We ran PET-OMat-S (machine-learned potential) on Ta2PtPd (Cmmm) (+1.5% biaxial strain in the (001) plane, other dimensions held) (remark: without LO-TO splitting) and found that its top optical phonon is 175 cm⁻¹.
When orthorhombic CoNiB2 (Amm2, No. 38) is calculated with GGA-PBEsol, the Poisson's ratio (Hill average) is 0.301, the longitudinal speed of sound in a polycrystal is 8.074 km/s, the transverse speed of sound in a polycrystal is 4.308 km/s and the elastic Debye temperature is 725.5 K.
We ran r²SCAN on YAg3Ge (P4mm) and found that its density is 7.872 g/cm³, its mean distance to the nearest neighbour is 2.685 Å, its lattice constant a is 4.094 Å, its lattice constant c is 6.107 Å and its mean distance from the Ag site to its first shell of neighbours is 2.903 Å.
We ran r²SCAN on BaCaAu2Ag2 (C2/m) and found that its density of states within about 0.4 eV of the Fermi level is 0.342 states/eV per atom.
We ran RPA@r2SCAN on Pd2B (C2/m) and found that its energy of formation is -0.16 eV per atom.
We ran r²SCAN on hexagonal Y3NiAl5 (P-62m, No. 189) and found that its energy of formation is -0.62 eV per atom.
When trigonal Hf2ZrVN4 (P3m1, No. 156) is calculated with GGA-PBEsol, the energy of formation is -1.59 eV per atom.
We ran HSE06 on rhombohedral Nb2AuC (R-3m, No. 166) and found that its density of states within about 0.2 eV of the Fermi level is 0.414 states/eV per atom and its mean Fermi velocity is 5.821 10⁵ m/s.